1. TbIr2Ge2, (100)-oriented slab, ~8 Å thick, outermost Ir replaced by Rh: DFT (PBEsol) DOS within ~0.2 eV of E<sub>F</sub> 1.767 states/eV per atom, spin polarisation near the Fermi level -74.59 %, maximum site-projected spin moment 5.841 μ_B
2. Hf-Zn-Sn compound Hf<sub>6</sub>ZnSn<sub>2</sub>, (10-10)-oriented slab, about 13 Å thick (on the ordered crystal's own axes), with Sb for the outermost Sn: HSEsol DOS within ~0.2 eV of E<sub>F</sub> 0.627 states/eV per atom
3. InGa2N2As [Imm2]: r2SCAN meta-GGA DOS within ~0.2 eV of E<sub>F</sub> 0.102 states/eV per atom
4. Fe-Ir compound Fe<sub>2</sub>Ir [C2/m], (001) surface, 17.5 Å film: r2SCAN meta-GGA DOS within ~0.2 eV of E<sub>F</sub> 0.696 states/eV per atom, spin polarisation near the Fermi level -31.53 %, maximum site-projected spin moment 3.238 μ_B